formula	case	theory	density of states within about 0.2 eV of the Fermi level [states/eV per atom]
Co₂AsTe₂	2D slab	DFT-LDA	0.613